First-principles data

Calculations on the reactant complex of the gas-phase ligand exchange Sc(Me-amd)Cp2 + AlH3 → ScH(Me-amd)Cp + AlH2Cp (singlet; Me-amd: N,N'-dimethylacetamidinate) with ωB97X-D3(BJ) yield a Sc–C separation for the bond that undergoes scission in the reaction of 2.46 Å, a Sc-C MBO (bond broken on reaction) of 1.89, an Al–H separation for the bond that undergoes scission in the reaction of 1.65 Å, an Al-H MBO (bond broken on reaction) of 0.53, a r(Sc–H) for the bond made in the reaction of 1.92 Å and a MBO of the Sc–H bond that forms in the reaction of 0.43.
Calculations on the vapor-phase ligand metathesis of Sc(C₂H₅)₂Cl with Zn(C₂H₅)₂ giving Sc(C₂H₅)₃ and Zn(C₂H₅)Cl with ωB97X-D3(BJ) yield a length of the newly formed Sc–C bond in the first product of 2.17 Å, a Mayer bond order between the newly bonded Sc and C atoms in the first product of 0.93, a Hirshfeld charge of Sc in the first product of 0.51 e, a Zn-Cl bond length in the second product (bond formed by the reaction) of 2.11 Å, a Zn–Cl Mayer bond order in the second product (new bond) of 1.02 and a Hirshfeld charge of the zinc atom in the second product of 0.50 e.